monoclinic aluminum orthoniobate(100) surface, film thickness 11.6 Å by HSE06@PBE => IP 8.95 eV